Simulation summary

| crystal | system | theory | remark | energy of reactive adsorption from the gas phase, negative for exothermic adsorption [eV] |
|---|---|---|---|---|
| SiMe3Cl adsorbed on bare Ni(100) | coverage 1.04 per nm², reacted: split into SiC3H9 (on Ni) and Cl (on Ni), 1 Si-Cl bond opened | r2SCAN+rVV10 | this method missed its lab check; other products may be lower | -2.20 |
| benzotriazole adsorbed on bare monoclinic HfO2(-111) | coverage 0.76 per nm², reacted: split into C6H4N3 (on Hf) and H (on O), 1 N-H bond opened | r2SCAN+rVV10 | other products may be lower | -2.60 |
| SiH2Cl2 on the clean diamond(100)-(2×1) surface with symmetric dimers | coverage 0.99 per nm², reacted: split into SiHCl2 (on C) and H (on C), 1 Si-H bond opened | HSE06-D3//r2SCAN+rVV10 | the same calculation in r2SCAN+rVV10 missed its lab check; other products may be lower | -4.29 |
| HBr on non-crystalline Si3N4 with surface densities of 4.3 F and 4.3 NH per nm² | coverage 0.86 per nm², reacted: split into Br (unbound) and H (on N), 1 Br-H bond opened | r2SCAN+rVV10 | not checked against measurements; one small patch, and a learned potential made the glass; the surface is metastable, as it has a lower form; other products may be lower | -0.61 |
| O3 adsorbed on α-cristobalite SiO2(101) with 4.9 Cl per nm² | coverage 0.61 per nm², reacted: O3Cl (with Cl from the surface, on Si) | HSE06-D3//r2SCAN+rVV10 | not checked against measurements; other products may be lower | -0.34 |
| AlEt3 adsorbed on bare Pd(111) | coverage 0.95 per nm², reacted: split into AlC2H5 (on Pd) and 2 × C2H5 (on Pd), 2 Al-C bonds opened | rev-vdW-DF2 | the same calculation in r2SCAN+rVV10 missed its lab check; counts from the monomer, though the vapour can be largely dimers; other products may be lower | -3.13 |
| CO adsorbed on GaN(10-10), with one NH2 on each top Ga and one H on each top N | coverage 1.01 per nm², reacted: CH2NO (with NH2 from the surface, on Ga) | r2SCAN+rVV10 | not checked against measurements; other products may be lower | -0.56 |
| InMe3 adsorbed on bare Ge(111), with adatoms and rest atoms (2×2) | coverage 0.60 per nm², reacted: split into InC2H6 (on Ge) and CH3 (on Ge), 1 In-C bond opened | RPBE-D3//r2SCAN+rVV10 | the same calculation in r2SCAN+rVV10 missed its lab check; other products may be lower | -1.65 |
| SiMe3(OMe) adsorbed on bare monoclinic ZrO2(-111) | coverage 0.75 per nm², reacted: split into SiC3H9 (on O) and CH3O (on Zr), 1 Si-O bond opened | rev-vdW-DF2//r2SCAN+rVV10 | not checked against measurements; other products may be lower | -1.95 |
| SiH3/Si(111):H, with each top-layer Si bonded to a single H | coverage 0.87 per nm², reacted: SiH4 (with H from the surface, unbound) | HSE06-D3//r2SCAN+rVV10 | not checked against measurements; other products may be lower | -0.84 |
| MgCp2 adsorbed on bare Ti(0001) | coverage 0.84 per nm², reacted: split into MgC10H6 (on Ti) and 4 × H (on Ti), 4 C-H bonds opened | rev-vdW-DF2 | the same calculation in r2SCAN+rVV10 missed its lab check; the program warned about an electronic state; other products may be lower | -7.76 |
| HNMe2 adsorbed on chlorinated α-Al2O3(0001), with 5.1 terminal Cl and 5.1 bridging OH per nm² | coverage 0.73 per nm², reacted: C2H8N (with H from the surface, unbound) | RPBE-D3//r2SCAN+rVV10 | not checked against measurements; other products may be lower | -1.96 |